Calculated properties

## carbon substituting for silicon with added hydrogen close to the interface between Si4O5N2 and Si(001), 3.5 Å into the Si from interface 1
HSE06 results
remark: one site in one model; not checked against measurements
BE w.r.t. interstitial H at 5.5 Å into Si (BE > 0 if bound, E_F = E_VBM of Si): 0.89 eV
E_b (relative to H_i at 5.5 Å depth in Si, E_F = E_V + E_g/2 of Si, positive if bound): 1.22 eV
energy released on capture of an interstitial H atom from 5.5 Å inside the Si (E_C − E_F = 0 in Si): 1.23 eV